Computed values

formula; symmetry; case; method; remark; result
rhombohedral Bi₂Se₃; R3̄m; Ag in an interstitial position, at the chemical-potential limit giving the lowest formation energy, Δμ(Ag) = 0 eV (elemental reference); r2SCAN+rVV10 with HSE06 band edges + a hydrogenic model with r2SCAN's band mass; "a lower state may be missing; not checked against measurements"; formation energy in the 0 charge state with the Fermi level at the valence band maximum 0.56 eV
h-BN; P6₃/mmc; pair made of Be incorporated on the B sublattice and a N vacancy, at the measured lattice, charge -1, spin 1/2, about C2v symmetry, nucleus: N with 3 B at 1.43 to 1.47 Å, 1.47 Å from the atom with the most spin, mean of 2 alike; HSE; -; "isotropic ¹⁴N hfcc -3.07 MHz; axial part b of the ¹⁴N hyperfine interaction (A∥ = a_iso + 2b) 0.20 MHz; ¹⁴N quadrupole coupling constant e²qQ/h 0.51 MHz; ηQ 0.86; ∫(ρ↑ − ρ↓) dV over the atom's Voronoi cell 0.006 electrons; net s-electron spin within the atom's projector augmented-wave sphere -0.001 electrons"
bare (010) surface of NiSi (space group Pnma, b < a and b < c); -; N atom (bonded to 2 C and Si, and to Si of the surface) of intact adsorbed SiH3(NEt2), adsorbed at a surface density of 0.89 × 10¹⁴ per cm²; RPBE ΔSCF on r2SCAN+rVV10 geometries; "its lab check passed, but had no case like this; the thin slab distorts; the surface is metastable, as it has a lower form"; N 1s binding energy (referenced to the Fermi level, calibrated to one measured line) 399.83 eV
N vacancy plus H close to the interface between Al₂SiO₅ and the (0001) face of GaN; -; 0.8 Å into the GaN from its (0001̄) nitrogen-face interface with Al₂SiO₅ (interface 2); TASK; "one site in one model; shallow levels aren't counted; the passivant doesn't stay bonded at the defect; includes a wider rearrangement of the stack; its depth differs with its charge"; "thermodynamically stable charge state for EF at the GaN valence band maximum 4 e; q (EF at GaN CBM) 0.00 e"
atomic iodine adsorbed on ruthenium (0001) with C₂H₅ preadsorbed at 5.9 per nm²; -; surface cell area 1.02 nm²; RPBE//rev-vdW-DF2; the same calculation in rev-vdW-DF2 missed its lab check on clean surfaces; "adsorption energy E_ads (negative = bound) -2.00 eV; adsorption energy difference from the bare surface (positive if weaker) 0.97 eV"
wurtzite AlN; P6₃mc; pair made of O incorporated on the N sublattice and Zr incorporated on the Al sublattice, charge -1, spin 1/2, about Cs symmetry, nucleus: N with 3 Al at 1.85 to 1.88 Å and 1 Zr at 2.12 Å, 2.12 Å from the atom with the most spin, mean of 2 alike; r2SCAN on HSE06 geometries; -; "¹⁴N quadrupole coupling constant e²qQ/h -0.80 MHz; ∫(ρ↑ − ρ↓) dV over the atom's Voronoi cell 0.043 electrons"
hexagonal wurtzite Al₀.₆₇Sc₀.₃₃N(0001) slab between the Ti-terminated (111) surfaces of two TiN electrodes shorted together; -; 8 cation planes thick, ordered alloy with zigzag chains of the rarer cation, rock-salt TiN strained to fit the film, single domain, with 1/3 F added for each outermost cation at its top interface, at the bottom electrode; PBEsol on r2SCAN+rVV10 geometries; "the same calculation in r2SCAN+rVV10 missed its lab check; the electrode is strained by up to 5.6%; an interface reacted; a band edge is near the Fermi level in r2SCAN+rVV10, so carriers may spill into the film; includes any change in the interface's bonding"; ΔφBn on switching P from pointing toward the electrode to pointing away from it -1.10 eV
interstitial O in amorphous In2O3; -; -; HSE06 (relaxed in HSE06); "a learned potential made the glass; not checked against measurements, and a related check on crystals missed"; "transition energy E(0/-2), standard deviation over sites 0.20 eV; transition energy E(-1/-2), standard deviation over sites 0.19 eV; site-to-site spread (1σ) in the (0/-2) defect level position above Ev 0.25 eV"
otherwise H-passivated Si(001)-(2×1) surface; -; band of the rock of AsH2 bonded to Ge (one mode per cell) at the reacting site after the step AsH3(g) → AsH2* + H* (at the two atoms of one dimer (bare Ge and bare Ge)), cell area 2.4 nm²; GGA-PBEsol; "not checked against measurements; the product may have lower forms"; infrared intensity I⊥ (per cell, field perpendicular to the surface plane) 0.9 km/mol
monoclinic ZrO₂; P2₁/c; pair made of Nb incorporated on the Zr sublattice and a Zr vacancy, charge -3, atom: O with 1 Nb at 1.86 Å and 1 Zr at 2.03 Å, 1.9 Å from the defect; PBEsol ΔSCF on r2SCAN geometries; such values missed their lab check; "O 1s XPS chemical shift vs. the equivalent site in the defect-free crystal -0.63 eV; O 1s core-level shift with respect to the site-averaged pristine bulk value -0.86 eV"
interstitial H in amorphous In-W oxide (In:W = 5:1); -; mean over sites; HSE06 (relaxed in HSE06); "a learned potential made the glass; not checked against measurements; the RPA puts such levels lower in energy; single trapped electrons weren't searched, and may be lower in hybrids"; "transition level ε(+1/-1) measured down from the CBM -0.32 eV; (+1/-1) charge transition level below the conduction band minimum, after any downhill hop in each charge state -0.30 eV; energy below the CB edge at which the +1 and -1 charge states have equal formation energies (only the hydride counted for -1) -0.72 eV"
gaseous MgCp(tBu); -; name: (tert-butyl)(cyclopentadienyl)magnesium; r2SCAN-D4//ωB97X-D3(BJ); not checked against measurements; "VIE 7.45 eV; adiabatic ionization potential 6.66 eV"
an adatom of Ni on free-standing monolayer PdS2 (pentagonal); -; -; r2SCAN+rVV10; "depends on the cell's size; not checked against measurements"; formation enthalpy of the neutral defect with respect to fcc Ni 1.19 eV
hexagonal La2O3; P-3m1; Hf on La's site next to Zr on La's site, charge +2, on the O site with 4 La at 2.37 to 2.45 Å, atom: O with 1 Hf at 2.16 Å, 1 Zr at 2.16 Å and 2 La at 2.53 Å, 2.2 Å from the defect; PBEsol ΔSCF on r2SCAN geometries; such values missed their lab check; "O 1s XPS chemical shift vs. the equivalent site in the defect-free crystal 0.59 eV; O 1s core-level shift with respect to the site-averaged pristine bulk value 0.71 eV"
aqueous cleavage of the Sn-O bond of Sn(OH)3-OGa(OH)2(H2O) (a cluster model of an oxide of In, Ga, Zn or Sn, such as IGZO or ITO) by acid hydrolysis with H3O⁺; -; with 3 extra water molecules treated explicitly, 1 mol L⁻¹ etchant, via hydrolysis; ωB97M-V/C-PCM//B3LYP-D4; "this method missed its lab check; includes the metal's uptake of water; the metal may hold too few waters; forms with a further bridge, which can be much lower, were left out"; "ΔGRC relative to isolated reactants (T = 25 °C) -87.7 kJ mol⁻¹; G(TS) − ΣG(isolated reactants) for Sn–O bond cleavage at 25 °C -32.5 kJ mol⁻¹"
hydroxylated wurtzite ZnO(10-10), with 3.0 terminal OH, 3.0 bridging OH and 3.0 H2O per nm²; -; "C atom (in C5HF6O2; bonded to O and 2 C; one of 2 alike) of reacted hexafluoroacetylacetone (enol) (split into C5HF6O2 (on Zn) and H (on O)), coverage 0.75 per nm²"; HSE06 ΔSCF on r2SCAN+rVV10 geometries; "not checked against measurements; other products may be lower; less sure, as electrons probably drifted into a level that the hole pulls down"; core-level C 1s binding-energy shift (relative to C bonded to O and 2 C in gaseous Hhfac, a mean over 2 such atoms) -2.08 eV
Sr/1T-PtS₂ monolayer with one upper-face S monovacancy (one Sr atom, no substrate); -; -; r2SCAN+rVV10; "not checked against measurements; assumes that the spin changes freely"; "energy barrier for penetration through the sheet from above, measured from the landing site 3.09 eV; permeation barrier through the sheet from the lower side, relative to the adsorption site where the atom lands 2.96 eV"
bond scission of adsorbed NHN that gives N₂* and H* on platinum (111); -; -; rev-vdW-DF2; not checked against measurements; ΔEr (each adsorbed species calculated separately) -0.96 eV
amorphous In-Zn-O with In:Zn = 1:3; -; In atom (bonded to 5 O at 2.10 to 2.24 Å), defect-free quenched configuration #6; r2SCAN with semicore states; "such values missed their lab check, which had only other elements; a learned potential made the glass"; QCC C_Q for In-115 96 MHz
the reaction SiClOCH(CH3)2* → CH3CH(CH3)O* + SiCl* on Si/Ti-terminated Ti5Si3(0001); -; -; optB88-vdW//rev-vdW-DF2; "the same calculation in rev-vdW-DF2 missed its lab check; the program warned about an electronic state; the barrier may be too low, as DFT didn't follow the whole path"; reaction barrier measured from the adsorbed reactant 0.59 eV
amorphous Ga-Zn-O with Ga:Zn = 5:1; -; "Ga atom (bonded to 4 O; 3.90 Å from the defect) at an O vacancy (charge 0; the missing O was bonded to 2 Ga and 1 Zn; nearest metals Ga at 1.6 Å, Ga at 1.6 Å, Zn at 2.3 Å, Ga at 2.9 Å and Ga at 3.2 Å)"; r²SCAN; "such values missed their lab check; a learned potential made the glass"; "⁷¹Ga quadrupole coupling C_Q (eQV_zz/h) -11.0 MHz; asymmetry parameter η of the electric field gradient tensor 0.45"
gas-phase fragmentation reaction [Nb(CF₃)Cl₄]⁺ → [CF₃]⁺ + NbCl₄; -; -; ωB97M-V//ωB97X-D3(BJ); not checked against measurements; dissociation energy at 0 K 1.20 eV
Be-doped rock-salt CaO (2 Be replacing Ca in 16 formula units); -; P1̄, one SQS, σij = 0; r2SCAN+rVV10; not checked against measurements; calculated band gap 4.51 eV
gaseous Co(CO)(NO)(PMe3)⁻; -; doublet, anion of: carbonyl(nitrosyl)(trimethylphosphine)cobalt; ωB97X-D3(BJ); -; ZPE correction 3.518 eV